Formula  Symmetry  System  measured  Functional  net spin moment [Bohr magnetons per atom]
Mn2AsCl  P4mm  -1.2% biaxial strain in the (001) plane  -  rev-vdW-DF2  0.00
PdNi2  Immm  (010) plane strained biaxially by +2%  -  DFT (PBE)  0.56
CoFe  R-3m  in the unit cell of PtFe  unstrained CoFe (Pm-3m): saturation moment per atom 2.4 μB (nearly complete atomic order)  revPBE  2.27
La2Mn3Ir3Ge4  P2/m  (001) plane strained biaxially by +1.5%  -  DFT (r2SCAN)  0.76